Crystal & Space group & Theory & V/N [Å³ per atom] \\
\hline
cobalt silicide (CoSi) & P6₃/mmc, #194 & WC & 12.1 \\